BEEF-vdW predicts that a (110)-oriented tetragonal La2O surface [P4/mmm] (12.8 Å film) has a DOS near EF (about ±0.2 eV) of 1.058 states/eV per atom. HSE06 gives an I substitutional on Se in hexagonal ScSe [P-6m2] (1 in 18) a ΔE_sub of 1.9 eV. Stillinger-Weber (force field) predicts that rhombohedral Cd5SSeTe3 [R3m] has a volume of 31 Å3/atom. HSEsol+SOC predicts that a (10-11)-oriented rhombohedral ZrBr2 surface [R-3] (14.5 Å film) (remark: doubtful: the cells may differ in a second way, such as a distortion that only some of them made, so their differences needn't come from the stated change) has a calculated electronic band gap of 0.7 eV.